DFT results

Calculations on substitutional Sb on the Zr site in monoclinic ZrO$_2$ in P2$_1$/c, #14 (charge 0, spin 1/2, about C1 symmetry) with PBEsol on HSE06 geometries (remark: this charge is never the stable one) yield a net spin on all the O atoms of 0.62 electrons, a net spin on all the Sb atoms of 0.29 electrons and a net spin on all the Zr atoms of 0.09 electrons.
With DD-PBE0 on HSE06 geometries, we obtain for substitutional Pt on the Zn site in ZnO (charge +1, spin 1/2, about Cs symmetry) a net spin on all the O atoms of 0.37 electrons, a net spin on all the Pt atoms of 0.60 electrons and a net spin on all the Zn atoms of 0.04 electrons.
Calculations on Sn on Si's site next to a vacancy of O in alpha-quartz SiO2 in P3221 (charge -1, spin 1/2, about C1 symmetry) with r2SCAN on HSE06 geometries yield a net spin on all the O atoms of 0.32 electrons, a net spin on all the Si atoms of 0.34 electrons and a net spin on all the Sn atoms of 0.34 electrons.
Calculations on substitutional W on the Ti site in rutile TiO$_2$ in P4$_2$/mnm, #136 (charge +1, spin 1/2, about D2h symmetry) with DFT-HSE06 yield a net spin on all the O atoms of 0.16 electrons, a net spin on all the Ti atoms of 0.18 electrons and a net spin on all the W atoms of 0.66 electrons.